Co2Hf3Si4 in C2/m by r²SCAN => Co-site bond length averaged over the 4 nearest neighbours 2.256 Å